Simulation summary

Q: What does DFT (PBEsol) give for Sr₂ScBiO₆ (#123)?
A: The cell parameter a is 4.131 Å, the lattice constant c is 8.225 Å, the calculated density is 6.212 g/cm³ and the average distance from each atom to its closest neighbor is 2.186 Å.

Task: estimate the DFT (PBE) result for A-lanthanum oxide (-3% biaxial strain in the (11-20) plane).
Answer: CBM effective mass 1.35 m₀